DFT (r2SCAN) gives an O vacancy near the interface of HfO2/SiO2 on Si(110) (0.8 Å into the amorphous SiO2 from interface 1, the upper (110) face of Si against SiO2, at a site bonded to 2 Si, Fermi level at the VBM of Si, against O2 molecules) (remark: one site in one model; not checked against measurements) a formation energy (charge +2) of 5.33 eV, a formation energy (charge +1) of 5.12 eV and a formation energy (charge 0) of 5.07 eV. HISS gives Hf on La's site in hexagonal La2O3 (space group P-3m1) (net spin 1 μB at charge 0 and 0 μB at charge -1, in a metastable form at charge 0) (remark: one charge is never the lowest (negative U); such values missed their lab check) a relaxation energy (charge 0, from the geometry of charge -1) of 0.88 eV, a Huang Rhys factor (charge 0, from the geometry of charge -1) of 26, an effective phonon energy (charge 0, along the 0/-1 configuration coordinate) of 27 meV, a relaxation energy (charge -1, from the geometry of charge 0) of 0.70 eV, a Huang Rhys factor (charge -1, from the geometry of charge 0) of 20 and an effective phonon energy (charge -1, along the 0/-1 configuration coordinate) of 25 meV. LAK on r2SCAN geometries predicts that an O atom (bonded to 3 Ga; to 1 In and 3 Ga without the defect; 1.94 Å from the defect) at an O vacancy (charge 0; the missing O was bonded to 3 Ga; nearest metals Ga at 1.4 Å, Ga at 1.9 Å, Ga at 2.3 Å, In at 3.4 Å and Ga at 3.7 Å) in amorphous In-Ga oxide (In:Ga = 1:1) (remark: such values missed their lab check; a learned potential made the glass) has a quadrupole coupling C_Q of ¹⁷O of 4.76 MHz. rev-vdW-DF2 predicts that CN* → C* + N* on C-precovered Mo(321) (9.0 C atoms/nm²) (periodic surface cell of 1.11 square nanometres) (remark: this method missed its lab check on clean surfaces' barriers; the surface itself rearranges; the search may have missed a lower arrangement of the layer; may include a further rebuilding of the surface) has an activation barrier from the adsorbed reactant of 1.46 eV, a reverse activation barrier from the separately adsorbed products of 2.17 eV and an energy of the transition state less that on the clean surface, both relative to the gas of 0.93 eV. binary-encounter-Bethe (BEB) theory on G0W0 levels//ωB97X-D3(BJ) predicts that gaseous AlCl(OMe) (name: chloro(methoxo)aluminium) (remark: not checked against measurements) has an electron energy at the peak of the ionization cross section of 70 eV. ωB97M-V/C-PCM//B3LYP-D4 gives the wet-etch step in which aqueous OH⁻ breaks the Cd-S bond of the CdS cluster model Cd(OH)(H$_{2}$O)$_{2}$-SH (extra explicit H2O: 3, etchant: 1 mol/L, reaction type: hydrolysis) (remark: this method missed its lab check; the metal has fewer neighbors than in many solids, so may react far more easily than its film; the metal may hold too few waters; ωB97M-V's barriers on metals are below measured ones) a Gibbs energy barrier at 25 °C (largest rise from the reactants or any minimum reached first) of 68.1 kJ/mol and a log10 of the Eyring rate per bond in s⁻¹ (25 °C, 1 mol/L of etchant) of 0.9. rev-vdW-DF2 on r2SCAN+rVV10 geometries gives one Ar atom in Ta$_{3}$N$_{5}$ in non-crystalline form (min.-energy site, 1 cell, d(center–nearest atom) = 2.13 Å in pristine glass, min. contact d(Ar···N) = 2.63 Å) (remark: not checked against measurements; a learned potential made the glass) a solution energy (from the free gas, negative if bound) of 1.48 eV. DFT (r2SCAN) gives Li$_\text{Ni}$ in trinickel silicide (space group Pm$\bar{3}$m, #221) (remark: not checked against measurements) a solution energy (against bulk Li and bulk Ni) of 0.35 eV. harmonic transition-state theory on RPBE//rev-vdW-DF2 gives the reaction RuCp2* → Ru(Cp)* + (Cp)* on Ru(10-15) precovered with 8.9 O per nm² (1.69 nm² cell) (remark: the layer has a lower arrangement that the search missed; the layer rearranges into a higher form than its reference, and a lower one may exist; the search may have missed a lower arrangement of the layer; may be too fast, as any rise to the separated fragments isn't counted) a log10 of the reaction probability per collision from the gas (300 °C, if the layer doesn't block it) of -17.1. rev-vdW-DF2 predicts that the band of the Si-H stretch of SiH bonded to two Cl and Ge (one mode per cell) at the reacting site after the step SiHCl3(g) → SiHCl2* + Cl* (at two bonded surface atoms (bare Ge and bare Ge)) on Si(110) slab with H atoms on the remaining surface sites (slab model with a cell area of 1.3 nm²) (remark: not checked against measurements; the product may have lower forms) has an infrared intensity (per cell, field normal to the surface) of 0.0 km/mol. rev-vdW-DF2//r2SCAN+rVV10 gives the reaction SiCl4 → SiCl3* + Cl* (dissociative adsorption) on pristine Ir(111) surface (1.02 nm² simulation cell) (remark: not checked against measurements) an adsorption energy before reaction (negative if bound) of -0.84 eV, a reaction energy (from the separated reactants to the product) of -1.67 eV and a reaction energy (from the separated reactants to the product, at the best site found) of -1.72 eV. r2SCAN+rVV10 gives baddeleyite-type (P21/c) ZrO$_{2}$ with 3.12% of O sites left empty and no charge compensation of the vacancies (epitaxially constrained to the polar phase's +2% biaxially strained (001) plane, in its own most stable orientation, Zr$_{32}$O$_{62}$ cell) a mean Bader charge of O of -1.34 e. DFT (r2SCAN) gives a Si vacancy near the interface of Al2O3 on 4H-SiC(0001) (5.9 Å into the 4H-SiC from interface 1, the Si face, (0001), of 4H-SiC against Al2O3, at a site bonded to 4 C, Fermi level at the VBM of 4H-SiC, against Si) (remark: one site in one model; the defect moves or rebonds away from this site; not checked against measurements) a formation energy (charge +2) of 4.76 eV, a formation energy (charge +1) of 5.72 eV and a formation energy (charge 0) of 7.38 eV. DD-PBE0 on HSE06 geometries predicts that the Ca$_\text{Ga}$–Zr$_\text{Ga}$ complex in monoclinic gallium(III) oxide (charge +1, spin 1/2, on the Ga site with 6 O at a mean 2.00 Å and the Ga site with 6 O at a mean 2.00 Å, about C1 symmetry, nucleus: Ga with 4 O at 1.80 to 1.91 Å, 1.91 Å from the atom with the most spin) has a quadrupole coupling eQVzz/h of ⁶⁹Ga of 37.6 MHz and a net spin on the atom (in its Voronoi cell) of -0.005 electrons. hybrid DFT (HSE06) gives Si on Hf's site next to Zr on Hf's site in HfO2 (space group Pca21) (charge +1, spin 1/2, about C1 symmetry, nucleus: Hf with 7 O at 2.01 to 2.48 Å, 2.48 Å from the atom with the most spin) (remark: the electron may be partly the host's own) a net spin on the atom (in its Voronoi cell) of -0.004 electrons and a net d spin on the atom (in its PAW sphere) of -0.003 electrons. r2SCAN+rVV10 predicts that perovskite BaTiO3 with 1 K for Ba and 1 Ta for Ti in 8 formula units (one quasi-random cell, stress-free, space group Cm, pseudocubic axes a ≤ b ≤ c) (remark: not checked against measurements) has a lattice constant a of 4.005 Å, a lattice constant b of 4.005 Å, a lattice constant c of 4.009 Å, a volume per formula unit of 64.30 Å³, a mean bond angle at the anions that join octahedra of 172.9 degrees and a largest deviation of a cell angle from 90° of 0.2 degrees. harmonic transition-state theory on r2SCAN+rVV10//rev-vdW-DF2 predicts that the reaction SiH3Cl* → SiH3* + Cl* on Si-terminated PtSi(011) (axes b < a < c) precovered with 6.3 Cl per nm² (periodic surface cell of 1.58 square nanometres) (remark: the same calculation in rev-vdW-DF2 missed its lab check on clean surfaces' barriers; the surface itself rearranges) has a log10 of the forward rate constant in s⁻¹ (200 °C) of -9.5, a log10 of the forward rate constant in s⁻¹ (300 °C) of -5.9, a log10 of the forward rate constant in s⁻¹ (400 °C) of -3.3 and a log10 of the reaction probability per collision from the gas (300 °C, if the layer doesn't block it) of -19.4. DFT (r2SCAN) gives a near-interfacial O vacancy in the Al$_{2}$O$_{3}$/InAs(001) heterostructure (In-terminated substrate) (1.1 Å into the amorphous Al2O3 from interface 2, the lower cation-terminated (001) face of InAs against Al2O3, at a site bonded to 2 Al + 1 In, Fermi level at the VBM of InAs, against O2 molecules) (remark: one site in one model; not converged with the cell's size; not checked against measurements) a formation energy (charge +1) of 4.53 eV. CCSD(T)//ωB97X-D3(BJ) gives the gas-phase dissociative ionization e⁻ + SbMe2(tBu) → SbMe(tBu) + CH3⁺ + 2 e⁻ (remark: not checked against measurements) a thermochemical threshold energy at 0 K of 12.32 eV. HSE06 ΔSCF on r2SCAN geometries gives an O atom (neighbours Ga at 1.86 Å (which has 4 O), Ga at 1.89 Å (4 O), Zn at 1.97 Å (4 O)) in a-Ga-Zn-O (cation ratio Ga:Zn = 1:1) (no defects, quench #8) (remark: not checked against measurements; a learned potential made the glass) a core-level O 1s binding-energy shift (relative to its element's mean in the defect-free film) of 0.42 eV. ωB97X-D3(BJ) gives gaseous W(SiHCl2)Br4 a dipole moment of 1.27 D. G0W0@ωB97X-D3(BJ)//ωB97X-D3(BJ) gives gaseous TaF5(NHMe2) (name: (dimethylamine)pentafluorotantalum) (remark: not checked against measurements) a binding energy of occupied level 19 (counted from the highest, with levels of like energy grouped) of 35.5 eV and a binding energy of occupied level 20 (counted from the highest, with levels of like energy grouped) of 36.4 eV. B3LYP-D4/C-PCM gives the second transition state in the aqueous cleavage of the Si-H bond of Si(OSiH3)(SiH3)2-H (a cluster model of silicon's native oxide) by HF2⁻ with NH4⁺ (3 further explicit waters, etchant at 1 mol/L, its parts already together, associative path; at this point: Si-H breaks and H transfer) a Si-H distance (bond to the leaving group) of 1.889 Å and a magnitude of the imaginary frequency of 299 cm-1. G0W0@ωB97X-D3(BJ)//ωB97X-D3(BJ) gives gaseous SeH(CF3) (name: hydrido(trifluoromethyl)selenium) (remark: not checked against measurements) a binding energy of occupied level 8 (counted from the highest, with levels of like energy grouped) of 20.6 eV, a binding energy of occupied level 9 (counted from the highest, with levels of like energy grouped) of 22.9 eV, a binding energy of occupied level 10 (counted from the highest, with levels of like energy grouped) of 24.8 eV, a binding energy of occupied level 11 (counted from the highest, with levels of like energy grouped) of 38.6 eV and a binding energy of occupied level 12 (counted from the highest, with levels of like energy grouped) of 41.2 eV.